DFT results

Within DFT-PBE, RuPt4(001) (No. 71) (t_film = 6.9 Å) is found to have a mean density of states in a window of roughly ±0.2 eV centred on E_F of 1.080 states/eV per atom.
A neutral vacant germanium site in beta-Ge3N4 (28-site supercell) was studied in BLYP+D3, where its theoretical largest energy gap near the Fermi level equals 1.581 eV and its theoretical highest occupied to lowest unoccupied eigenvalue gap equals 0.000 eV.
Within DFT-PBE, Cu substituting for Fe in C15 LuFe2 (Fd-3m) (6.25% Cu) is found to have a mean density of states in a window of roughly ±0.4 eV centred on E_F of 0.926 states/eV per atom, a degree of spin polarisation around E_F of -24.07 %, a net magnetic moment of the simulation cell (spin only) of 25.73 μ_B and a largest local magnetic moment (spin contribution) of 2.001 μ_B.
Ga2CO(11-20) (No. 156) (t_film = 10.0 Å) was studied in DFT-PBE, where its work function equals 4.94 eV.
A neutral aluminum-on-yttrium antisite in YAlO3 (No. 74) (40-atom host supercell, chemical potentials taken from the elemental phases) was studied in DFT-PBE (remark: doubtful: it includes the strain energy of another functional's geometry), where its formation energy E_f equals 3.38 eV.
Within PET-OMat-S (machine-learned potential), the (110) surface of rock-salt TaC (Fm-3m) (9.5 Å film) is found to have a specific surface energy of 2.86 J/m2. Experiment gives TaC (phase not stated) a mean surface energy of 1.29 J/m² (1373 K).
Within DFT-PBE, Li2VO3(010) (No. 9) (t_film = 8.5 Å) is found to have an ionization potential (IP) of 4.58 eV.
A nanosheet of SnGeSeTe (No. 11) (4-layer slab) was studied in rev-vdW-DF2 (remark: doubtful), where its cleavage energy E_cl equals 0.46 J/m2.
In3Al2GaP3As3(010) (No. 8) (t_film = 12.3 Å) was studied in DFT-PBEsol, where its ⟨d_NN⟩ equals 2.417 Å, its film thickness measured between the outermost atomic centers equals 10.83 Å and its shortest interatomic distance equals 2.324 Å.
Ge3Si(11-20) (No. 156) (6.0 Å film with H-terminated surfaces) was studied in PET-OMAD-S (machine-learned potential), where its surface energy γ relative to the bulk crystal and gas-phase H2 equals 0.271 J/m2.
Within DFT-PBEsol, a neutral H interstitial in Fe2Se3O9 (P63/m) (28-atom cell, from the pure elements) (remark: not the ground state; doubtful: the run may have ended in a false, metastable or unconverged electronic or spin state) is found to have a formation energy E_f of 0.38 eV.
Within PBE+D3(BJ), a nanosheet of Li3AuH4O4 (No. 8) (thickness 1 layer) (remark: doubtful) is found to have an E_vac − E_CBM of 2.73 eV.
K2BiSbF12 (No. 65) was studied in SevenNet-0 (machine-learned potential), where its E_form equals -2.36 eV atom⁻¹.
Ge3Sc6Sb6As2Te19 (No. 157) (distant pair) was studied in rVV10, where its E_int of the pair (< 0 for attraction) equals -0.323 eV.
Within DFT-PBEsol, NiZnAl4 (No. 97) is found to have a unit-cell parameter a of 6.048 Å and a c lattice constant of 4.786 Å.
TaMoN2(10-10) (No. 164) (t_film = 5.0 Å) was studied in DFT-PBE, where its ⟨d_NN⟩ equals 2.123 Å, its film thickness measured between the outermost atomic centers equals 3.778 Å and its shortest interatomic distance equals 2.111 Å.
TiFe(110) (No. 221) (t_film = 8.2 Å) was studied in DFT-PBEsol (remark: doubtful), where its work function equals 4.57 eV.
NaTl-type LiAl(110) (t_film = 4.5 Å) was studied in DFT-PBEsol, where its specific surface energy equals 0.78 J/m2.
Within DFT-PBE, Ni7PtGeSi3 (Pm) is found to have a mass density of 8.899 g/cm^3, a ⟨d_NN⟩ of 2.323 Å, a unit-cell parameter a of 5.316 Å, a b of 3.763 Å, a c lattice constant of 7.116 Å and an angle β between the conventional lattice vectors a and c of 90.52 °.
Within DFT-PBE, Be9MgGa2 (No. 189) (remark: doubtful: it includes the strain energy of another functional's geometry) is found to have an E_form of 0.35 eV atom⁻¹.
Within DFT-PBEsol, HfZrSn2O8 (No. 2) is found to have a V/N of 12.4 Å^3/atom.
A nanosheet of Sb4Se5S (No. 31) (thickness 1 layer) was studied in revPBE+D3 (remark: doubtful), where its ionization potential (IP) equals 5.24 eV.
Within rev-vdW-DF2, Pb4SSeTe2 (No. 25) is found to have a m_e* of 0.14 m₀.
AlTaN2O (No. 9) was studied in DFT-r2SCAN (remark: doubtful: it includes the strain energy of another functional's geometry), where its E_form equals -1.81 eV atom⁻¹.
P2SeS2 (Cm) was studied in optB86b-vdW (remark: doubtful), where its mean density of states in a window of roughly ±0.4 eV centred on E_F equals 0.100 states/eV per atom.
FeTi2S2Se2(001) (No. 12) (t_film = 10.5 Å) was studied in DFT-PBE (remark: doubtful: it includes the strain energy of another functional's geometry), where its specific surface energy equals 1.14 J/m2.
The (11-20) surface of RuPt (P-6m2) (8.2 Å film) was studied in vdW-DF-cx (remark: doubtful: it includes the strain energy of another functional's geometry), where its specific surface energy equals 2.90 J/m2.
Within DFT-PBEsol, TaMo(100) (No. 65) (t_film = 8.0 Å) is found to have a ⟨d_NN⟩ of 2.654 Å, a film thickness measured between the outermost atomic centers of 6.245 Å and a shortest interatomic distance of 2.597 Å.
Cd3Hg3SeS2Te3 (No. 8) was studied in DFT-PBEsol, where its mean separation ⟨d⟩ between selenium and its 4 closest neighbors equals 2.693 Å and its mean separation ⟨d⟩ between sulfur and its 4 closest neighbors equals 2.589 Å.
Within DFT-PBEsol, Ti2CN(11-20) (No. 166) (t_film = 8.9 Å) is found to have a work function of 3.35 eV.
Within DFT-PBEsol, a film, in (100) orientation, of ThCo2As2 (~8 Å thick, indexed on the ordered crystal's axes, outermost Co replaced by Ru) is found to have a work function of 3.96 eV.
Hf substituting for Y in M'-YTaO4 (P2/c) (12.5% Hf) was studied in DFT-PBEsol, where its unit-cell parameter a equals 5.087 Å, its b equals 5.400 Å, its c lattice constant equals 5.258 Å, its average nearest-neighbor distance at the 8-coordinate dopant site equals 2.224 Å and its lattice volume change on a per-atom basis equals -1.315 %.